DFT results

## Si8C7Ge (Pmm2), N substitutional on C (site 2 of 5), sublattice concentration 1/14
MACE-MPA-0 (machine-learned potential) results
substitutional energy: -0.76 eV

## Cr3Si-type trimolybdenum silicide, Mn substitutional on Si, sublattice concentration 1/8
r2SCAN meta-GGA results
remark: doubtful
substitutional energy: 1.37 eV

## hexagonal nickel nitride, Sn substitutional on Ni, sublattice concentration 1/18
optB88-vdW results
remark: doubtful: it includes the strain energy of another functional's geometry
substitutional energy: 1.51 eV

## Ti2CoGa intermetallic (P4/mmm), Ni substitutional on Co, sublattice concentration 1/8
MACE-MPA-0 (machine-learned potential) results
substitutional energy: 0.01 eV

## Sr2Pt3ZnGe4 (strontium platinum zinc germanide) (C222), Sn substitutional on Ge (site 3 of 3), sublattice concentration 1/12
BEEF-vdW results
remark: doubtful: it includes the strain energy of another functional's geometry
substitutional energy: -0.07 eV

## GeS2O8 (C2/m), Cl substituting for O (site 3 of 3), 1 in 24
rVV10 results
substitutional energy: 2.09 eV

## Y5Sb3 (yttrium antimonide) (P63/mcm), La substitutional on Y (15-fold site), sublattice concentration 1/20
HSE06 hybrid DFT results
substitutional energy: -0.02 eV

## ordered Cd0.2Zn0.8O (I-4), N substitutional on O (next to 1 Cd and 3 Zn), sublattice concentration 1/15
r²SCAN+D4 results
remark: doubtful: it includes the strain energy of another functional's geometry
substitutional energy: 4.65 eV

## Zr3Zn4Se (zirconium zinc selenide) (I4/mcm), S substitutional on Se, sublattice concentration 1/4
r²SCAN-L results
remark: doubtful: it includes the strain energy of another functional's geometry
substitutional energy: -0.81 eV

## Ag2PO4 (Fddd), S substituting for P, 1 in 6
HSE06 hybrid DFT results
substitutional energy: 1.83 eV

## CdHg4Zn3Te8 (cadmium mercury zinc telluride) (Cm), Ga substitutional on Hg (site 1 of 4), sublattice concentration 1/12
SevenNet-0 (machine-learned potential) results
substitutional energy: -0.42 eV

## MnNi3 intermetallic (P63/mmc), Cd substitutional on Mn, sublattice concentration 1/6
DFT (PBEsol) results
substitutional energy: 0.97 eV

## zinc-blende boron phosphide (F-43m), Sb substitutional on B, sublattice concentration 1/27
TPSS results
remark: doubtful: it includes the strain energy of another functional's geometry
substitutional energy: 6.39 eV

## L12 Rh3V, W substitutional on vanadium, sublattice concentration 1/8
PET-OMAD-S (machine-learned potential) results
substitutional energy: 0.50 eV

## GdCu2O4 (I41/a), Br substituting for O, 1 in 16
SevenNet-0 (machine-learned potential) results
substitutional energy: 2.52 eV

## MnCoZn2 intermetallic (P4mm), Cu substitutional on Zn (next to 4 Co and 8 Zn), sublattice concentration 1/16
SOGGA results
remark: doubtful: it includes the strain energy of another functional's geometry
substitutional energy: 0.44 eV

## GeBi2Te4 (R-3m), Co substitutional on Bi, sublattice concentration 1/8
MACE-MPA-0 (machine-learned potential) results
remark: doubtful: it includes the strain energy of another functional's geometry
substitutional energy: 1.33 eV

## ordered InP0.5Sb0.5 (P1), Bi substitutional on Sb (site 2 of 2), sublattice concentration 1/9
DFT (PBEsol) results
substitutional energy: 0.31 eV

## LiNbO2 (P63/mmc), Pb substituting for Nb, 1 in 8
MACE-MPA-0 (machine-learned potential) results
substitutional energy: 5.04 eV

## Cu3BiO4 (copper bismuth oxide) (Pm-3n), Cl substitutional on O, sublattice concentration 1/16
DFT (PBEsol) results
substitutional energy: 1.73 eV

## Sn3Pb4S5Se2 (Cm), In substitutional on Sn (site 1 of 3), sublattice concentration 1/9
DFT-LDA results
substitutional energy: 0.10 eV

## Ni2La2GeAs (P-6m2), Ca substitutional on La, sublattice concentration 1/8
PET-OMat-S (machine-learned potential) results
substitutional energy: 0.76 eV

## Cs2NaLiTe2 (cesium sodium lithium telluride) (P-4m2), I substitutional on Te, sublattice concentration 1/8
PET-OMAD-S (machine-learned potential) results
substitutional energy: -0.49 eV

## InAlTe3 (indium aluminum telluride) (R3m), Ge substitutional on Al, sublattice concentration 1/7
r²SCAN+rVV10 results
substitutional energy: 0.65 eV

## Bi3InSe6 (bismuth indium selenide) (P21/m), Br substitutional on Se (site 2 of 6), sublattice concentration 1/24
DFT-LDA results
remark: doubtful: it includes the strain energy of another functional's geometry
substitutional energy: -0.94 eV

## ordered Mg0.5Zn0.5Ga3 (P4/mmm), Sn substitutional on Ga (next to 8 Ga, 2 Mg and 2 Zn), sublattice concentration 1/24
r2SCAN meta-GGA results
remark: doubtful
substitutional energy: 0.30 eV

## In6TeS3Se2 (P3m1), O substitutional on S (site 2 of 3), sublattice concentration 1/9
r²SCAN+rVV10 results
substitutional energy: -0.60 eV

## Hf2NbMo3 intermetallic (R-3m), Ta substitutional on Hf, sublattice concentration 1/8
r2SCAN meta-GGA results
substitutional energy: 0.37 eV

## La2RuNi3 intermetallic (R-3m), Y substitutional on La, sublattice concentration 1/8
vdW-DF-cx results
remark: doubtful: it includes the strain energy of another functional's geometry
substitutional energy: -0.37 eV

## Au2Ba4AsP (P2/m), S substitutional on P, sublattice concentration 1/4
r²SCAN+D3(BJ) results
substitutional energy: -2.25 eV

## Pd2AsTe (P21/c), Sb substitutional on As, sublattice concentration 1/8
SevenNet-l3i5 (machine-learned potential) results
remark: doubtful: it relaxed to a cell whose proportions differ from the given one's by over 8%
substitutional energy: -0.16 eV

## pentatantalum trisilicide (Fmmm), Sn substitutional on Si (site 1 of 3), sublattice concentration 1/12
DFT (PBEsol) results
substitutional energy: 1.62 eV